DFT results

polar o-ZrO2 co-doped on the cation sublattice with Sr (3.12%) and Nb (6.25%), unstressed, disorder represented by a single Zr29Nb2SrO64 quasirandom cell
functional: r2SCAN+rVV10
Q_Bader(Nb), mean: 2.88 e
Q_Bader(Zr), mean: 2.69 e
Q_Bader(Sr), mean: 1.59 e
Q_Bader(O), mean: -1.33 e

(Ba, Nb) co-doped monoclinic HfO2 (P21/c) with 6.25% Ba and 12.5% Nb on the cation sites, unstressed, disorder represented by a single Hf26Nb4Ba2O64 quasirandom cell
functional: r2SCAN+rVV10
Q_Bader(Nb), mean: 2.86 e
Q_Bader(Hf), mean: 2.72 e
Q_Bader(Ba), mean: 1.54 e
Q_Bader(O), mean: -1.33 e